DFT results

Sc3Ti2N4 in #166 | PBEsol+DMFT | maximum long-time d-shell magnetic moment in the paramagnetic phase: 0.072 Bohr magnetons | largest instantaneous d-shell magnetic moment: 1.394 Bohr magnetons | mass enhancement m*/m: 1.077
Gd2CuO4 (gadolinium cuprate) in #139, pressure: 4 GPa | PBEsol+DMFT | maximum long-time d-shell magnetic moment in the paramagnetic phase: 0.203 Bohr magnetons | largest instantaneous d-shell magnetic moment: 0.785 Bohr magnetons | mass enhancement m*/m: 1.885
YFe2Sn2 in I4/mmm | PBEsol+DMFT | maximum long-time d-shell magnetic moment in the paramagnetic phase: 2.169 Bohr magnetons | largest instantaneous d-shell magnetic moment: 2.519 Bohr magnetons
ZrNbSi2As2 in #99 | PBEsol+DMFT | maximum long-time d-shell magnetic moment in the paramagnetic phase: 0.080 Bohr magnetons | largest instantaneous d-shell magnetic moment: 1.708 Bohr magnetons | mass enhancement m*/m: 1.027
ordered Hf1.5Ti0.5Au3 in #38 | PBEsol+DMFT | maximum long-time d-shell magnetic moment in the paramagnetic phase: 0.766 Bohr magnetons | largest instantaneous d-shell magnetic moment: 1.778 Bohr magnetons | mass enhancement m*/m: 1.335
Zn2In3MnS8 in #166 | PBEsol+DMFT | maximum long-time d-shell magnetic moment in the paramagnetic phase: 3.988 Bohr magnetons | largest instantaneous d-shell magnetic moment: 4.109 Bohr magnetons
RuO2 (ruthenium dioxide) in #136, strained +6.75% in shear between [100] and [001] | PBEsol+DMFT | maximum long-time d-shell magnetic moment in the paramagnetic phase: 0.675 Bohr magnetons | largest instantaneous d-shell magnetic moment: 1.673 Bohr magnetons | mass enhancement m*/m: 1.692
PtFe15 in Pm-3m | PBEsol+DMFT | maximum long-time d-shell magnetic moment in the paramagnetic phase: 1.953 Bohr magnetons | largest instantaneous d-shell magnetic moment: 2.429 Bohr magnetons
FeNi2Ga in #123, pressure: 7.5 GPa | PBEsol+DMFT | maximum long-time d-shell magnetic moment in the paramagnetic phase: 1.991 Bohr magnetons | largest instantaneous d-shell magnetic moment: 2.375 Bohr magnetons
WFe2Ni5 in I4/mmm | PBEsol+DMFT | maximum long-time d-shell magnetic moment in the paramagnetic phase: 1.613 Bohr magnetons | largest instantaneous d-shell magnetic moment: 2.220 Bohr magnetons
Mn3Se4 in #227 | PBEsol+DMFT | maximum long-time d-shell magnetic moment in the paramagnetic phase: 4.257 Bohr magnetons | largest instantaneous d-shell magnetic moment: 4.331 Bohr magnetons
TiMoPt4Ag2 in P-4m2, on the lattice of TiMoCo4Ag2 | PBEsol+DMFT | maximum long-time d-shell magnetic moment in the paramagnetic phase: 0.861 Bohr magnetons | largest instantaneous d-shell magnetic moment: 1.961 Bohr magnetons | mass enhancement m*/m: 1.359
Ir2Co5 in #166 | PBEsol+DMFT (remark: doubtful: differences from other cells or methods may come from unequal k-meshes, smearings or other settings) | maximum long-time d-shell magnetic moment in the paramagnetic phase: 0.792 Bohr magnetons | largest instantaneous d-shell magnetic moment: 1.631 Bohr magnetons | mass enhancement m*/m: 1.950
TiAlCu3 in #160, R3m site ordering, fraction of unlike pairs = 57% | PBEsol+DMFT | maximum long-time d-shell magnetic moment in the paramagnetic phase: 0.375 Bohr magnetons | largest instantaneous d-shell magnetic moment: 1.707 Bohr magnetons | mass enhancement m*/m: 1.273
VMo2 in I4/mmm | PBEsol+DMFT | maximum long-time d-shell magnetic moment in the paramagnetic phase: 0.127 Bohr magnetons | largest instantaneous d-shell magnetic moment: 1.816 Bohr magnetons | mass enhancement m*/m: 1.153
MoAg in Pm-3m | PBEsol+DMFT | maximum long-time d-shell magnetic moment in the paramagnetic phase: 0.520 Bohr magnetons | largest instantaneous d-shell magnetic moment: 1.979 Bohr magnetons | mass enhancement m*/m: 1.334
WCrNi in Imma, -2% biaxial strain in the (010) plane | PBEsol+DMFT | maximum long-time d-shell magnetic moment in the paramagnetic phase: 0.286 Bohr magnetons | largest instantaneous d-shell magnetic moment: 1.954 Bohr magnetons | mass enhancement m*/m: 1.283
MgCrSi4O10 in #130 | PBEsol+DMFT | maximum long-time d-shell magnetic moment in the paramagnetic phase: 3.913 Bohr magnetons | largest instantaneous d-shell magnetic moment: 3.966 Bohr magnetons
Hf2VS6 in #148, under biaxial strain of -1.5% in the (0001) plane | PBEsol+DMFT | maximum long-time d-shell magnetic moment in the paramagnetic phase: 0.991 Bohr magnetons | largest instantaneous d-shell magnetic moment: 1.904 Bohr magnetons | mass enhancement m*/m: 1.833
Ti2FeCu in P4/mmm | PBEsol+DMFT | maximum long-time d-shell magnetic moment in the paramagnetic phase: 0.213 Bohr magnetons | largest instantaneous d-shell magnetic moment: 1.704 Bohr magnetons | mass enhancement m*/m: 1.204
ordered Fe5Sn0.5Si0.5 in #12 | PBEsol+DMFT | maximum long-time d-shell magnetic moment in the paramagnetic phase: 2.273 Bohr magnetons | largest instantaneous d-shell magnetic moment: 2.575 Bohr magnetons
CrGeF4 in #15, pressure: 3 GPa | PBEsol+DMFT | maximum long-time d-shell magnetic moment in the paramagnetic phase: 3.935 Bohr magnetons | largest instantaneous d-shell magnetic moment: 3.960 Bohr magnetons
Nb2Mo5 in #139 | PBEsol+DMFT | maximum long-time d-shell magnetic moment in the paramagnetic phase: 0.049 Bohr magnetons | largest instantaneous d-shell magnetic moment: 1.754 Bohr magnetons | mass enhancement m*/m: 1.095
Ti2Cu3Ga in #65 | PBEsol+DMFT | maximum long-time d-shell magnetic moment in the paramagnetic phase: 0.457 Bohr magnetons | largest instantaneous d-shell magnetic moment: 1.709 Bohr magnetons | mass enhancement m*/m: 1.317